Simulation summary

According to r²SCAN+rVV10, LaYTe2 (space group R-3m) has a wavelength of the dip in R(λ) of 480 nm and a reflectivity at the dip wavelength of 10 %.
According to r2SCAN, Sr<sub>6</sub>Sn<sub>2</sub>Si (space group P-62m) has a wavelength of the dip in R(λ) of 410 nm and a reflectivity at the dip wavelength of 36 %.
According to r2SCAN, La3In2Al (space group P-3m1) has a wavelength of the dip in R(λ) of 620 nm and a reflectivity at the dip wavelength of 56 %.
At the r²SCAN+rVV10 level, Ba<sub>3</sub>Au<sub>2</sub>Zn<sub>2</sub>Sb<sub>4</sub> (space group P-3m1) shows a wavelength of the dip in R(λ) of 400 nm and a reflectivity at the dip wavelength of 39 %.
At the r2SCAN level, YSc2CBi (space group P4/mmm) shows a wavelength of the dip in R(λ) of 520 nm and a reflectivity at the dip wavelength of 30 %.
According to r2SCAN, Sr<sub>2</sub>Rh (space group Pnma) has a wavelength of the dip in R(λ) of 580 nm and a reflectivity at the dip wavelength of 46 %.
At the r2SCAN level, YMnNiC<sub>2</sub> (space group I-4m2) shows a wavelength of the dip in R(λ) of 600 nm and a reflectivity at the dip wavelength of 47 %.
According to r2SCAN, Au<sub>2</sub>ZnAl (space group C2/m) has a wavelength of the dip in R(λ) of 700 nm and a reflectivity at the dip wavelength of 71 %.
According to r2SCAN, TiVWIr (space group F-43m) has a wavelength of the dip in R(λ) of 560 nm and a reflectivity at the dip wavelength of 60 %.
According to r2SCAN, Cu<sub>6</sub>ZnIn (space group Pmm2) has a wavelength of the dip in R(λ) of 390 nm and a reflectivity at the dip wavelength of 39 %.
At the r2SCAN level, Sc<sub>4</sub>MgRh<sub>2</sub>Ga (space group R-3m) shows a wavelength of the dip in R(λ) of 570 nm and a reflectivity at the dip wavelength of 34 %.
At the r2SCAN level, La3Rh4Si4 (space group I-43m) shows a wavelength of the dip in R(λ) of 570 nm and a reflectivity at the dip wavelength of 42 %.
According to r2SCAN, CrCoAs2 (space group P-3m1) has a wavelength of the dip in R(λ) of 400 nm and a reflectivity at the dip wavelength of 38 %.
According to r2SCAN, Hf<sub>2</sub>Al<sub>3</sub>Ge<sub>2</sub> (space group C2/m) has a wavelength of the dip in R(λ) of 490 nm and a reflectivity at the dip wavelength of 54 %.
According to r2SCAN, SrNi4C2 (space group Cmmm) has a wavelength of the dip in R(λ) of 570 nm and a reflectivity at the dip wavelength of 44 %.
At the r2SCAN level, TaRhIrCu (space group F-43m) shows a wavelength of the dip in R(λ) of 520 nm and a reflectivity at the dip wavelength of 47 %.
At the r2SCAN level, SrSc<sub>4</sub>Ni<sub>5</sub> (space group P4/mmm) shows a wavelength of the dip in R(λ) of 490 nm and a reflectivity at the dip wavelength of 35 %.
At the r2SCAN level, Y<sub>3</sub>NiPt<sub>2</sub>Zn<sub>3</sub> (space group P-62m) shows a wavelength of the dip in R(λ) of 620 nm and a reflectivity at the dip wavelength of 47 %.
According to r2SCAN, Ru<sub>2</sub>AlSi (space group Fm-3m) has a wavelength of the dip in R(λ) of 680 nm and a reflectivity at the dip wavelength of 15 %.
According to r2SCAN, LaPtAl (space group P-62m) has a wavelength of the dip in R(λ) of 400 nm and a reflectivity at the dip wavelength of 40 %.
At the r2SCAN level, Ti<sub>2</sub>Pd<sub>2</sub>Cu<sub>2</sub>GaAl (space group P-4m2) shows a wavelength of the dip in R(λ) of 500 nm and a reflectivity at the dip wavelength of 39 %.
According to r2SCAN, Sc4SeS4 (space group C2/m) has a wavelength of the dip in R(λ) of 590 nm and a reflectivity at the dip wavelength of 10 %.
At the r2SCAN level, EuGdMg<sub>2</sub> (space group P4/mmm) shows a wavelength of the dip in R(λ) of 460 nm and a reflectivity at the dip wavelength of 44 %.
According to r2SCAN, ScAl<sub>2</sub> (space group P6<sub>3</sub>/mmc) has a wavelength of the dip in R(λ) of 430 nm and a reflectivity at the dip wavelength of 52 %.